[r²SCAN] Sc3OsO (Cmcm): net magnetic moment = 0.00 μB/atom
[r²SCAN] K2HfTeO6 (R3), spin-unpolarized: shear modulus = 33.2 GPa, Young's modulus = 86.5 GPa